compound & case & functional & remark & Arrhenius parameter Ea of molecular desorption at 250 °C [eV] & log10[k_des,mol (s⁻¹)] at 150 °C & log10[k_des,mol (s⁻¹)] at 250 °C & log10[k_des,mol (s⁻¹)] at 350 °C \\
\hline
amorphous HfO₂ with 6.7 OH/nm² & HfCl4 adsorbed on a full inhibitor layer of 1,2,4-triazole (bound by triazole + OH* → C2H2N3* + H2O; 4.2 per nm²), less one molecule per cell,, 1.19 nm² of surface per supercell & transition-state theory on HSE06-D3(BJ)//r2SCAN+rVV10 & not checked against measurements; one patch of a glass that a learned potential made; the adsorbed precursor has a lower state, perhaps behind a barrier; with estimated vibrations & 1.51 & -0.4 & 3.0 & 5.3 \\